First-principles data

Formula, Method, Remark, Calculated bandgap of the bottom layer [eV], Calculated bandgap of the top layer [eV]
Sb2Te3 on MoSi2N4, HSE06 with r2SCAN's spin-orbit shift, -, 2.396, 0.718
InSe/phosphorene vdW heterojunction, HSE06 with r2SCAN's spin-orbit shift, -, 1.554, 2.388
ZrSSe/MoSeS vdW heterojunction, HSE06 with r2SCAN's spin-orbit shift, -, 1.938, 1.376
Sb2Te3/MgPSe3 vdW heterojunction, HSE06 with r2SCAN's spin-orbit shift, -, 3.039, 0.718
PtO2/SnSe2 vdW heterojunction, HSE06 with r2SCAN's spin-orbit shift, -, 1.452, 3.429
Sb2Te2Se/PtS2 vdW heterojunction, HSE06 with r2SCAN's spin-orbit shift, -, 2.621, 0.762
PtSSe/WSeS vdW heterojunction, HSE06 with r2SCAN's spin-orbit shift, -, 1.904, 2.111
WSSe/WS2 vdW heterojunction, HSE06 with r2SCAN's spin-orbit shift, -, 2.044, 1.904
MoSTe/MoSeTe vdW heterojunction, HSE06 with r2SCAN's spin-orbit shift, -, 1.592, 1.490
HfNCl/ZrNI vdW heterojunction, HSE06 with r2SCAN's spin-orbit shift, -, 1.168, 3.373
In2Se3-tet/PtSTe vdW heterojunction, HSE06 with r2SCAN's spin-orbit shift, -, 1.230, 1.504
TeO2/HfS3 vdW heterojunction, HSE06 with r2SCAN's spin-orbit shift, -, 1.937, 3.665
ZrNI/In2Se3-oct vdW heterojunction, HSE06 with r2SCAN's spin-orbit shift, "unreliable, as it has next to no gap", 1.504, 1.168
GaSe on PtSe2, HSE06 with r2SCAN's spin-orbit shift, -, 1.741, 2.983
PtSeTe/SnS vdW heterojunction, HSE06 with r2SCAN's spin-orbit shift, -, 2.126, 1.131